{"compound": "RbScGeBr6", "space_group": "P312, No. 149", "method": "LAK", "V/N [Å³/atom]": 36.0}